KTaO$_2$(OH)$_2$ (Ama2)
functional: GW (G0W0 from r2SCAN)
calculated band gap: 5.3 eV

Li$_2$ZrAs$_2$ (P-3m1)
functional: HSE06
calculated band gap: 0.0 eV

Rb$_2$GeCl$_2$F$_4$ (I4/mmm)
functional: HSE06
calculated band gap: 6.3 eV

KI$_5$O$_{12}$ (C2), start: r²SCAN
functional: GW (G0W0 from r2SCAN)
calculated band gap: 4.7 eV

AlRhO$_3$ (R-3)
functional: HSE06
calculated band gap: 3.5 eV

Lu$_2$In$_4$O$_9$ (P-3c1)
functional: DD-r2SCANH with spin-orbit coupling
calculated band gap: 4.7 eV

SrCa2Mg6N6 (P-31m)
functional: HSE06
calculated band gap: 3.1 eV

sodium hexafluoroarsenate (R3)
functional: r2SCAN
calculated band gap: 6.7 eV